DFT results

When an In atom (bonded to 6 O; 3.96 Å from the defect) at interstitial H (charge +1; as a hydroxyl; nearest metals In at 2.6 Å, In at 2.6 Å, Zn at 2.8 Å, Ga at 3.0 Å and Ga at 3.0 Å) in InGaZnO<sub>4</sub> in a low-density amorphous state at 5.53 g/cm³ is calculated with HSE06 on r2SCAN geometries (remark: such values missed their lab check, which had only other elements; a learned potential made the glass), the ¹¹⁵In NMR quadrupolar coupling parameter C_Q is -170 MHz.